Computed values

Within r2SCAN+rVV10 shifted to the HSE06 gap, K2PbPuTe4 [P2/m] is found to have a refractive index at long wavelengths of 3.54, an electronic permittivity of 12.5, a refractive index at 589 nm of 2.97, a birefringence at long wavelengths of 1.175, a birefringence at 589 nm of 0.543 and an onset of direct absorption at 1 per μm of 0.29 eV.

La2NBr2F [Ibam] was studied in r2SCAN shifted to the HSE06 gap, where its refractive index at long wavelengths equals 2.12, its electronic permittivity equals 4.49, its refractive index at 589 nm equals 2.18, its birefringence at long wavelengths equals 0.060, its birefringence at 589 nm equals 0.070 and its Abbe number equals 25.

Within r2SCAN+rVV10 shifted to the HSE06 gap, C2H8NO6P [P2_1/c] is found to have a refractive index at long wavelengths of 1.52, an electronic permittivity of 2.33, a refractive index at 589 nm of 1.54, a birefringence at long wavelengths of 0.067, a birefringence at 589 nm of 0.070 and a Abbe number of 77.

Li2GaAlO4 [Pmn2_1] was studied in r2SCAN shifted to the HSE06 gap, where its refractive index at long wavelengths equals 1.66, its electronic permittivity equals 2.75, its refractive index at 589 nm equals 1.68, its birefringence at long wavelengths equals 0.017, its birefringence at 589 nm equals 0.018 and its Abbe number equals 56.

LiGeBO4 [I-4] was studied in r2SCAN shifted to the HSE06 gap, where its refractive index at long wavelengths equals 1.67, its electronic permittivity equals 2.77, its refractive index at 589 nm equals 1.68, its birefringence at long wavelengths equals 0.016, its birefringence at 589 nm equals 0.016 and its Abbe number equals 69. In experiments on it, the refractive index is 1.6857 (at 589 nm, middle principal value).

Rb3Re2OBr10 [I4/mmm] was studied in r2SCAN+rVV10 shifted to the HSE06 gap, where its refractive index at long wavelengths equals 2.19, its electronic permittivity equals 4.79, its refractive index at 589 nm equals 2.53, its birefringence at long wavelengths equals 0.307, its birefringence at 589 nm equals 0.748 and its onset of direct absorption at 1 per μm equals 1.13 eV.

Li4Y3VO8 [C2] was studied in r2SCAN+U shifted to the HSE06 gap, where its refractive index at long wavelengths equals 1.85, its electronic permittivity equals 3.41, its refractive index at 589 nm equals 1.87, its birefringence at long wavelengths equals 0.018, its birefringence at 589 nm equals 0.019 and its Abbe number equals 44.

Within r2SCAN+U shifted to the HSE06 gap, NaBiCo2F8 [Cmmm] is found to have a refractive index at long wavelengths of 1.59, an electronic permittivity of 2.52, a refractive index at 589 nm of 1.61, a birefringence at long wavelengths of 0.029, a birefringence at 589 nm of 0.030 and a Abbe number of 43.

Within r2SCAN shifted to the HSE06 gap, LaAg2BiO2S2 [P4mm] is found to have a refractive index at long wavelengths of 2.71, an electronic permittivity of 7.36, a refractive index at 589 nm of 2.92, a birefringence at long wavelengths of 0.048, a birefringence at 589 nm of 0.049 and an onset of direct absorption at 1 per μm of 1.67 eV.

Ba2LaGaS5 [Cmc2_1] was studied in r2SCAN+rVV10 shifted to the HSE06 gap, where its refractive index at long wavelengths equals 2.27, its electronic permittivity equals 5.17, its refractive index at 589 nm equals 2.39, its birefringence at long wavelengths equals 0.060, its birefringence at 589 nm equals 0.071 and its onset of direct absorption at 1 per μm equals 2.64 eV.

Within r2SCAN+rVV10 shifted to the HSE06 gap, Pb2Pt3O8 [C2/m] is found to have a refractive index at long wavelengths of 2.55, an electronic permittivity of 6.51, a refractive index at 589 nm of 2.82, a birefringence at long wavelengths of 0.176, a birefringence at 589 nm of 0.269 and an onset of direct absorption at 1 per μm of 2.42 eV.

AgBiP2Se6 [R-3] was studied in r2SCAN+rVV10 shifted to the HSE06 gap, where its refractive index at long wavelengths equals 3.07, its electronic permittivity equals 9.42, its refractive index at 589 nm equals 3.69, its birefringence at long wavelengths equals 0.399, its birefringence at 589 nm equals 0.569 and its onset of direct absorption at 1 per μm equals 2.23 eV.